DFT results

4H-SiC in P6₃mc, substitutional Mg impurity at the Si site paired with a substitutional P impurity at the Si site, 4H polytype, charge 0, spin 1/2, on the quasi-cubic site of Si and the quasi-cubic site of Si, about C1 symmetry, nucleus: C with 4 Si at 1.88 to 1.90 Å, 2.88 Å from the atom with the most spin by HSE => ¹³C isotropic hyperfine parameter a_iso 16.6 MHz, dipolar ¹³C hyperfine coupling constant T (A∥ = a_iso + 2T) 6.18 MHz, Voronoi spin population of the atom 0.056 electrons, spin-up minus spin-down s occupation in the atom's PAW sphere 0.003 electrons, integrated p spin density inside the atomic PAW sphere 0.033 electrons
cubic diamond (C), substitutional Cr dopant, charge -1, spin 1/2, about D2d symmetry, nucleus: C with 4 C at 1.53 to 1.55 Å, 3.91 Å from the atom with the most spin, mean of 4 alike by HSE => ¹³C isotropic hyperfine parameter a_iso 1.02 MHz, dipolar ¹³C hyperfine coupling constant T (A∥ = a_iso + 2T) 0.41 MHz, Voronoi spin population of the atom 0.001 electrons